chalcopyrite ZnSiAs2, light: sun, lifetime: 1, gap: HSE06, bands: semilocal
functional: a photovoltaic cell's simulation (drift-diffusion, with HSE06's gap and AMSET on r2SCAN's bands)
solar cell efficiency: 11.5 %
Voc (solar illumination): 0.96 V
short-circuit current density Jsc normalized to solar irradiance: 150 mA/W
fill factor under solar illumination: 80 %